First-principles data

| Formula | Space group | Functional | F_vib(50 K) [meV atom⁻¹] | F_vib(100 K) [meV atom⁻¹] | F_vib(200 K) [meV atom⁻¹] | F_vib(298 K) [meV atom⁻¹] | F_vib(600 K) [meV atom⁻¹] | F_vib(1000 K) [meV atom⁻¹] |
|---|---|---|---|---|---|---|---|---|
| Na2UTe2O10 | C2/m | r²SCAN | 66 | 64 | 53 | 35 | -58 | -236 |
| Ca3Mg2Cu2As4 | P-3m1 | r²SCAN | 31 | 28 | 10 | -19 | -151 | -385 |
| Bi3In3Se8 | R-3m | r2SCAN+rVV10 | 17 | 8 | -24 | -68 | -246 | -543 |
| NdAsO4 | I41/a | r²SCAN | 72 | 71 | 62 | 45 | -39 | -205 |
| YScV2O8 | I-4m2 | r²SCAN | 73 | 72 | 63 | 47 | -37 | -203 |
| RuAsO4 | I41md | r²SCAN | 75 | 75 | 69 | 56 | -17 | -168 |
| Ag3Mn3TiS8 | R-3m | r²SCAN | 30 | 25 | 4 | -27 | -167 | -412 |
| BaCrSe2F | P21/m | r²SCAN | 31 | 27 | 6 | -25 | -163 | -406 |
| Sm2O2(CN2) | P-3m1 | r²SCAN | 82 | 80 | 71 | 53 | -34 | -203 |
| La2O2(CO3) (lanthanum dioxide carbonate) | C2/c | r²SCAN | 80 | 79 | 68 | 50 | -40 | -211 |
| Cd2TeS | P-4m2 | r2SCAN+rVV10 | 23 | 16 | -11 | -50 | -212 | -486 |
| cubic perovskite caesium magnesium fluoride | - | r²SCAN | 42 | 40 | 26 | 3 | -109 | -315 |
| Li4TaN3 | Ibca | r²SCAN | 79 | 78 | 72 | 60 | -10 | -157 |